{"formula": "amorphous In-Ga oxide (In:Ga = 1:5)", "case": "Ga atom (bonded to 5 O; 3.06 Å from the defect) at interstitial H (charge -1; as a hydroxyl; nearest metals Ga at 2.2 Å, In at 2.6 Å, Ga at 2.8 Å, Ga at 2.8 Å and Ga at 3.1 Å)", "xc": "LAK on r2SCAN geometries", "remark": "such values missed their lab check; a learned potential made the glass; metals trap two of the electrons, and in HSE06 such forms are almost never as stable as charge +1; includes a lasting rearrangement of the glass", "⁷¹Ga quadrupolar coupling constant C_Q [MHz]": -14.2}
{"formula": "N2H4* → 2 NH2* on Cl-precovered Rh(211) (5.6 Cl/nm²)", "case": "1.07 nm² cell", "xc": "harmonic transition-state theory on rev-vdW-DF2", "remark": "this method missed its lab check on clean surfaces' barriers; any barrier to entering the layer is left out", "log10 γ (reaction probability per gas-phase collision with the surface, no blocking by the layer, 300 °C)": 0.0}